gaseous GeF2(NH2)⁻ (singlet, anion of: amidodifluorogermanium) was studied in ωB97X-D3(BJ), where its shortest Ge-F distance (center to ligand) equals 1.830 Å, its longest Ge-F distance (center to ligand) equals 1.850 Å, its Ge-N distance equals 1.916 Å, its F-Ge-F angle equals 94 degrees, its smallest F-Ge-N angle equals 93 degrees and its largest F-Ge-N angle equals 98 degrees.
gaseous GeF4(thf)⁻ (doublet, in loosely held pieces, anion of: tetrafluoro(tetrahydrofuran)germanium) was studied in ωB97X-D3(BJ), where its shortest Ge-F distance equals 1.772 Å and its Ge-O distance equals 5.219 Å.